First-principles data

Task: estimate the RPBE//rev-vdW-DF2 result for AlH₂F(a) → AlH₂(a) + F(a) on the Ru(0001) facet.
Answer: transition-state energy relative to the adsorbed reactant 2.07 eV and transition-state level on the energy profile, with the gas-phase reactant as zero -0.85 eV

Q: What does optB88-vdW//rev-vdW-DF2 give for CH₃OH* → CH₃* + OH* on TaN(101̄1) (ε phase, N-term.) (remark: the same calculation in rev-vdW-DF2 missed its lab check)?
A: The transition-state energy relative to the adsorbed reactant is 0.97 eV and the transition-state level on the energy profile, with the gas-phase reactant as zero is -0.57 eV.

Q: What does RPBE//rev-vdW-DF2 give for the reaction cyclo[C(CH2CH3)(SiH2)CHCHCHCH]* → cyclo[C(CH2CH3)(SiH)CHCHCHCH]* + H* on Ni/Si-terminated NiSi(010) (axes b < a < c)?
A: The transition-state energy relative to the adsorbed reactant is 0.19 eV.

Task: estimate the optB88-vdW//rev-vdW-DF2 result for the reaction Mo((CH3)3CNH)((CH3)3CN)(NH3)* → Mo((CH3)3CNH2)((CH3)3CN)(NH2)* on Mo/N-terminated β-Mo2N(001) (remark: the same calculation in rev-vdW-DF2 missed its lab check; the program warned about an electronic state; further bonds break past the saddle).
Answer: transition-state energy relative to the adsorbed reactant 1.24 eV

Q: What does r2SCAN+rVV10//rev-vdW-DF2 give for the reaction Rh(cod)(Cp)* → Rh(cyclo[CCHCHCHCH])(cod)* + H* on Rh(111) precovered with 1.3 (Cp) per nm² (1.57 nm² cell, cod: 1,5-cyclooctadiene) (remark: the same calculation in rev-vdW-DF2 missed its lab check on clean surfaces' barriers; the slab's lower magnetic state isn't used)?
A: The transition-state energy relative to the adsorbed reactant is 0.34 eV and the transition-state energy relative to that on the clean surface, both referenced to the gas phase is 0.18 eV.

Task: estimate the optB88-vdW//rev-vdW-DF2 result for H atom transfer from adsorbed SiHCH₃ to the Si-terminated C54-TiSi₂(111) surface, leaving SiCH₃* (remark: the same calculation in rev-vdW-DF2 missed its lab check).
Answer: transition-state energy relative to the adsorbed reactant 0.48 eV

Task: estimate the r2SCAN+rVV10//rev-vdW-DF2 result for CH₃CH(CH₃)NC(CH₃)NC(CH₃)₂O(a) → CH₃CH(CH₃)NC(CH₃)NC(CH₃)CH₃(a) + O(a) on the Cu(111) facet (remark: the same calculation in rev-vdW-DF2 missed its lab check).
Answer: transition-state energy relative to the adsorbed reactant 1.00 eV

Task: estimate the RPBE//rev-vdW-DF2 result for the elementary step CHCHCHCH* → CHCHCH* + CH* on TiN(100) with mixed N/Ti termination.
Answer: transition-state energy relative to the adsorbed reactant 2.40 eV

Task: estimate the optB88-vdW//rev-vdW-DF2 result for the reaction Ru(Me-amd)2(CO)* → Ru(Me-amd)2* + CO* on Ru/Si-terminated CsCl-type RuSi(110) (Me-amd: N,N'-dimethylacetamidinate) (remark: the same calculation in rev-vdW-DF2 missed its lab check).
Answer: transition-state energy relative to the adsorbed reactant 1.23 eV

Q: What does RPBE//rev-vdW-DF2 give for the decomposition of chemisorbed or physisorbed CH₂OH to surface-bound HCHO and H on Al/Ir-terminated IrAl(110)?
A: The transition-state energy relative to the adsorbed reactant is 0.53 eV.

Q: What does r2SCAN+rVV10//rev-vdW-DF2 give for the reaction CH3CH2CH2* → CH3CHCH2* + H* on Si-terminated IrSi(011) (axes b < a < c) (remark: the same calculation in rev-vdW-DF2 missed its lab check)?
A: The transition-state energy relative to the adsorbed reactant is 1.06 eV.

Task: estimate the rev-vdW-DF2 result for MoBr₃(a) → MoBr₂(a) + Br(a) on the Mo(111) facet (remark: this method missed its lab check; the saddle is mainly another motion than the bond's breaking).
Answer: transition-state energy relative to the adsorbed reactant 0.11 eV

Q: What does r2SCAN+rVV10//rev-vdW-DF2 give for CH₃N(CH₂)NH₂(a) → CH₃N(CH)NH₂(a) + H(a) on the W(110) facet (remark: the same calculation in rev-vdW-DF2 missed its lab check)?
A: The transition-state energy relative to the adsorbed reactant is 0.46 eV.

Q: What does RPBE//rev-vdW-DF2 give for the reaction CHCHC* → CHC* + CH* on Al-terminated γ-TiAl(110)?
A: The transition-state energy relative to the adsorbed reactant is 0.53 eV.

Q: What does rev-vdW-DF2 give for the reaction Si(CH3)(OC(CH3)(CHC(CH3)(O)))* → acac* + SiCH3* on Ni(111) (acac: acetylacetonate) (remark: this method missed its lab check; the saddle has no imaginary mode on a rigid slab)?
A: The transition-state energy relative to the adsorbed reactant is 0.69 eV.

Q: What does r2SCAN+rVV10//rev-vdW-DF2 give for CH₃N(CH₂)CH₂* → CH₃N(CH)CH₂* + H* on the Al-terminated RuAl(100) surface (remark: the same calculation in rev-vdW-DF2 missed its lab check)?
A: The transition-state energy relative to the adsorbed reactant is 1.32 eV.